Calculated properties

Q: What does HSE12s give for a (11-20)-oriented trigonal SrCaAu2Zn2 surface (P-3m1, no. 164) (4.5 Å film) (remark: doubtful: it includes the strain energy of another functional's geometry)?
A: The E_surf is 0.75 J m⁻².

Q: What does WC give for the (110) surface of Sc2FeAg (P4/mmm) (4.4 Å film) (remark: doubtful: it includes the strain energy of another functional's geometry)?
A: The E_surf is 1.50 J m⁻².

Task: estimate the r2SCAN+rVV10 result for a (101)-oriented tetragonal Mg2Pt4Pd2B surface (I4/mmm, no. 139) (13.9 Å film).
Answer: E_surf 2.02 J m⁻²

Q: What does r2SCAN+rVV10 give for a (311)-oriented fluorite-type PtSn2 surface (7.8 Å film)?
A: The E_surf is 0.98 J m⁻².